Calculations on the surface reaction Ta(C₂H₅)(CH₃)₃Cl_ads → Ta(CH₃)₃Cl_ads + C₂H₅_ads on Al₃Ta(110), Al termination with rev-vdW-DF2 yield a tantalum-carbon distance in the activated complex (bond being broken) of 2.98 Å, an absolute value of the transition-state imaginary frequency, frozen slab of 90 cm^-1, a net adsorbate charge at the transition state from Bader analysis of -1.98 e and a ZPE(TS) − ZPE(reactant state) of -0.01 eV.